When La8Pb5Sb (I-4) is calculated with r²SCAN+rVV10, the K$_{0}$ is 51 GPa.
When WZr$_{8}$Hf$_{7}$O$_{32}$ (#121) is calculated with DFT (r2SCAN), the K$_{0}$ is 188 GPa.
When olivine-type MnMgGeO$_{4}$ is calculated with r²SCAN+U, the K$_{0}$ is 121 GPa.
We ran r²SCAN+rVV10 on Ga$_{4}$In$_{2}$Ni$_{6}$Zr (#191) and found that its K$_{0}$ is 154 GPa.
We ran DFT (r2SCAN) on Ta (#65) and found that its K$_{0}$ is 205 GPa. As measured, Ta (Im-3m) has a bulk modulus of 200 GPa (298 K, isothermal).
When Sc$_{2}$SiTe (#166) is calculated with DFT (r2SCAN), the K$_{0}$ is 72 GPa.
When Nb$_{5}$Ge$_{2}$B (#140) is calculated with DFT (r2SCAN), the K$_{0}$ is 200 GPa.
We ran DFT (r2SCAN) on BeNi$_{2}$Co$_{3}$Ge$_{3}$ (#156) and found that its K$_{0}$ is 164 GPa.
We ran DFT (r2SCAN) on Al$_{2}$CuNaSi (#129) and found that its K$_{0}$ is 54 GPa.
We ran r²SCAN+U on Cr$_{3}$Sb$_{5}$O$_{16}$ (#15) and found that its K$_{0}$ is 176 GPa.
We ran r²SCAN+U+rVV10 on Mo$_{9}$O$_{23}$F$_{8}$ (#1) and found that its K$_{0}$ is 25 GPa.
We ran DFT (r2SCAN) on Sn$_{11}$GdSr$_{4}$O$_{16}$ (#1) and found that its K$_{0}$ is 36 GPa.
When BaNa$_{2}$Te$_{2}$ (#164) is calculated with DFT (r2SCAN), the K$_{0}$ is 25 GPa.
When CrLiF$_{6}$ (#2) is calculated with r²SCAN+U+rVV10, the K$_{0}$ is 17 GPa.
We ran DFT (r2SCAN) on Pd$_{2}$RbAs$_{2}$ (#12) and found that its K$_{0}$ is 35 GPa.
When Rh$_{4}$CsGe$_{3}$ (#123) is calculated with r²SCAN+rVV10, the K$_{0}$ is 60 GPa.